Formula; Symmetry; Case; Functional; Result
Cd5PbS3Te3; Cm, monoclinic; neutral sulfur-on-tellurium antisite defect (STe) (next to 4 Cd), 36-atom cell, from the pure elements; PET-OMAD-S+D3(BJ) (machine-learned potential); defect formation energy -0.56 eV
PtMnGe; P-6m2, hexagonal; (11-20) slab, 4.2 Å film; PBEsol+SOC; net spin moment 1.30 μ_B/atom
InAg5Sr; I-4m2, tetragonal; (100) slab, 3.6 Å film; BEEF-vdW; electron work function 4.39 eV
AlInTe3; R3m, rhombohedral; ultrathin sheet, 1 layer; vdW-DF3-opt1; formation energy -0.23 eV/atom